Computed values

## m-ZrO2, Ge-for-Zr substitution paired with a Mg-for-Zr substitution, charge -1, spin 1/2, about C1 symmetry, nucleus: Mg with 6 O at 2.07 to 2.32 Å, part of the defect, 2.91 Å from the atom with the most spin
HSE06 results
remark: this charge is never the stable one; the isotropic part lacks core polarization
smallest-magnitude principal value of the ²⁵Mg hyperfine tensor: -0.11 MHz
magnesium-25 hyperfine interaction along the principal axis of second-strongest coupling: 0.38 MHz
principal value of A(²⁵Mg) with the greatest magnitude: 0.39 MHz

## rocksalt MgO, Hg-for-Mg substitution, charge +1, spin 1/2, about D4h symmetry, nucleus: Mg with 6 O at 1.99 to 2.12 Å, 4.28 Å from the atom with the most spin, mean of 2 alike
HSE06 results
remark: the isotropic part lacks core polarization
smallest-magnitude principal value of the ²⁵Mg hyperfine tensor: 0.51 MHz
magnesium-25 hyperfine interaction along the principal axis of second-strongest coupling: 0.51 MHz
principal value of A(²⁵Mg) with the greatest magnitude: 0.57 MHz